Calculated properties

At the transition-state theory on HSE06-D3(BJ)//r2SCAN+rVV10 level, H2 adsorbed on a full inhibitor layer of methanesulfonic acid (bound by MeSO3H + OH* → CH3SO3* + H2O; 3.4 per nm²) on amorphous SiO2 with 4.1 OH per nm² (1.45 nm² cell) (remark: r2SCAN+rVV10 missed its lab check on layers' densities and losses; one patch of a glass that a learned potential made; the slab has a lower form) shows an Arrhenius activation energy for molecular desorption (250 °C) of 0.03 eV, a base-10 logarithm of the rate constant for desorption of the intact molecule in s⁻¹ at 150 °C of 12.4, a base-10 logarithm of the rate constant for desorption of the intact molecule in s⁻¹ at 250 °C of 12.5, a base-10 logarithm of the rate constant for desorption of the intact molecule in s⁻¹ at 350 °C of 12.5 and a base-10 logarithm of the rate constant for desorption of the intact molecule in s⁻¹ at 450 °C of 12.5.
According to transition-state theory on HSE06-D3(BJ)//r2SCAN+rVV10, trimethylaluminium adsorbed on a full inhibitor layer of bis(dimethylamino)dimethylsilane (bound by SiMe2(NMe2)2 + H* → SiC4H12N* + C2H7N; 1.8 per nm²), less one molecule per cell, on amorphous Al2O3 with 7.2 OH per nm² (1.11 nm² cell) (remark: not checked against measurements; one patch of a glass that a learned potential made; the slab has a lower form; with estimated vibrations) has an Arrhenius activation energy for molecular desorption (250 °C) of 1.80 eV, a base-10 logarithm of the rate constant for desorption of the intact molecule in s⁻¹ at 150 °C of -2.0, a base-10 logarithm of the rate constant for desorption of the intact molecule in s⁻¹ at 250 °C of 2.1 and a base-10 logarithm of the rate constant for desorption of the intact molecule in s⁻¹ at 350 °C of 4.9.